| Formula | System | Theory | Remark | Thermodynamically stable charge state for a Fermi energy at the VBM of single-layer MoS$_2$ [e] | q$_{stable}$ (E$_F$ = E$_{CBM}$ of monolayer MoS$_2$) [e] |
|---|---|---|---|---|---|
| interstitially incorporated O close to where an amorphous HfO$_2$ film meets a single layer of MoS$_2$ | 5.5 Å into the amorphous HfO2 from interface 1, bonded to 1 Hf + 1 O at charge +1, bonded to 3 Hf at charge -2 | HSE06+D3(BJ) | one site in one model; shallow levels aren't counted; includes a wider rearrangement of the stack; the defect moves or rebonds away from this site; its depth differs with its charge | 0.00 | -2 |